crystal; space group; system; method; remark; surface energy σ [J/m2]
Co₄YBaP₄(101) surface; P4/mmm, #123; 10.6 Å thick film; r²SCAN; -; 1.19
Ti2Al3; I4/mmm; (100) surface, 8.3 Å film; PET-OMAD-S (machine-learned potential); -; 1.67
Mo₂Nb₂CN₃(110) surface; P2/m, #10; 7.6 Å thick film; HSEsol; doubtful: it includes the strain energy of another functional's geometry; 2.80
CoRh₄Ir₅(110) surface; P4/mmm, #123; 7.6 Å thick film; HSE; doubtful: it includes the strain energy of another functional's geometry; 2.94
In₃Rh₂Sc₃(101̄0) surface; P6̄2m, #189; 12.8 Å thick film; HSE; doubtful: it includes the strain energy of another functional's geometry; 1.51
FeNb₈(001) surface; Fmmm, #69; 6.8 Å thick film; PBEsol+SOC; -; 2.53
MoTiC(112̄0) surface; R3m, #160; 4.5 Å thick film; GGA-PBEsol; -; 3.34
FeHf₄(100) surface; I4/m, #87; 3.8 Å thick film; HSE; doubtful: it includes the strain energy of another functional's geometry; 1.85
In₂O₃(112̄0) surface; R3̄, #148; 8.3 Å thick film; r2SCAN+D3(BJ)-ATM; -; 1.45
AlRh₂Mg(110) surface; P4/mmm, #123; 10.6 Å thick film; GGA-PBEsol; -; 2.08
Mo₂WTa₂(010) surface; Fmm2, #42; 6.8 Å thick film; MS0; doubtful: it includes the strain energy of another functional's geometry; 3.07
Nb₂SC MAX phase(112̄0) surface; P6₃/mmc, #194; 8.2 Å thick film; AM05; doubtful: it includes the strain energy of another functional's geometry; 2.18